Simulation summary

r²SCAN with HSE06 band edges run on monoclinic hafnia [P2_1/c, #14], iron-for-hafnium substitution (remark: this method missed its lab check on levels) finished: zero-phonon line energy E_ZPL for capture of a hole by the defect with charge -2 = 3.69 eV, relaxation energy for hole capture in charge state -2 = 0.77 eV, average phonon energy for hole capture in charge state -2 = 68 meV, HR factor S, lower limit (h⁺ capture, charge state -2) = 11.3, classical barrier for nonradiative hole capture in charge state -2 = 2.77 eV, emission linewidth at 300 K for hole capture by the -2 charge state = 0.58 eV
r²SCAN+rVV10 on rev-vdW-DF2 geometries run on bare Pt(111) substrate, ordered monolayer of the phosphonic acid C10H6F17O3P (R-PO(OH)2 → RPO3H* + ½ H2, R = 1H,1H,2H,2H-perfluorodecyl) (remark: this kind of calculation missed its lab check) finished: SAM packing density with the lowest energy per adsorbate (2.5 vs 3 vs 3.75) = 3.00 molecules/nm²
ωB97M-V//ωB97X-D3(BJ) run on gas-phase ion-pair formation e⁻ + Co(CO)2(NO)(py) → Co(CO)2(py)⁺ + NO⁻ + e⁻, py: pyridine (remark: not checked against measurements; spin-contaminated) finished: thermodynamic energy threshold E_thr at 0 K = 7.04 eV
LAK on r²SCAN geometries run on amorphous Ga-Zn oxide (Ga:Zn = 2:1), O atom (bonded to 2 Ga and 2 Zn; 2.78 Å from the defect) at interstitial H (charge -1; as H on metal; nearest metals Ga at 1.5 Å, Ga at 2.5 Å, Ga at 2.8 Å, Ga at 3.0 Å and Ga at 3.1 Å) (remark: such values missed their lab check; a learned potential made the glass; usually not the lowest form at this charge) finished: ¹⁷O QCC (C_Q) = -4.01 MHz